Compound & Space group & Method & Result \\
\hline
intermetallic Zr$_{4}$PdHg & P4/mmm & PET-OMat-S (machine-learned potential) & shear modulus (Hill average) 37.57 GPa; Young's modulus (Hill average) 100.4 GPa; elastic constant C11 160.4 GPa; elastic constant C12 64.71 GPa; elastic constant C13 90.45 GPa; elastic constant C33 113.1 GPa \\
intermetallic ScAgAl & Amm2 & HSE06 hybrid DFT & shear modulus (Hill average) 55.34 GPa; Young's modulus (Hill average) 137.1 GPa; Poisson's ratio (Hill average) 0.239; longitudinal speed of sound in a polycrystal 5.550 km/s; transverse speed of sound in a polycrystal 3.250 km/s; elastic Debye temperature 402.1 K \\